DFT results

With HSE06, we obtain for Cu<sub>3</sub>Si<sub>2</sub>(10-11) surface (#166) (4.6 Å thin film) a calculated band gap of 0.0 eV.
With LDA, we obtain for PbSn3Te4 (Cmmm) a calculated band gap of 0.0 eV.